MoSi2-type PdTi2, lanthanum substitutional on titanium, 10% La | r2SCAN meta-GGA | density of states within about 0.4 eV of the Fermi level: 0.835 states/eV per atom
Ba2RuAlO6 in R-3m, neutral Al vacancy (site 2 of 2), 40-atom cell, from the pure elements | MACE-MPA-0 (machine-learned potential) (remark: not the ground state) | defect formation energy: 7.05 eV
Ni4Zr3Si4 in Immm | rVV10 | density of states within about 0.4 eV of the Fermi level: 0.420 states/eV per atom
Au3BaSi (11-20) surface in R3m, 16.9 Å film | r2SCAN+SOC (remark: doubtful: the cells may differ in a second way, such as a distortion that only some of them made, so their differences needn't come from the stated change) | density of states within about 0.2 eV of the Fermi level: 0.339 states/eV per atom
Pt4Sn in Imma | r2SCAN meta-GGA | volume: 16.5 Å³ per atom
PdLa2N2 in I4/mmm | SevenNet-l3i5 (machine-learned potential) | bulk modulus: 116 GPa
Sc4Y4As4Bi3Sb in R3m | r2SCAN+SOC (remark: doubtful: it includes the strain energy of another functional's geometry) | energy of formation: -1.36 eV per atom
full-Heusler AlCo2Mn | DFT (PBEsol) | density of states within about 0.2 eV of the Fermi level: 0.521 states/eV per atom | mean Fermi velocity: 1.531 10⁵ m/s | largest spin moment on one atom: 2.589 μB